Computed values

Calculations on LiFe(SO4)F [P21/c] with r2SCAN+U yield a magnetic moment of 0.00 μB per atom.